Simulation summary

According to r2SCAN on HSE06 geometries, an Ag substitutional on Zr (Ag_Zr) in monoclinic zirconium(IV) oxide (charge -2, spin 1/2, about C1 symmetry, nucleus: O with 4 Zr at 2.12 to 2.28 Å, 4.49 Å from the atom with the most spin) (remark: in a test radical the isotropic part was over 25% off the all-electron value) has a ¹⁷O Fermi contact term of -5.13 MHz and an anisotropic ¹⁷O hyperfine coupling constant b (A∥ = a + 2b) of -2.40 MHz.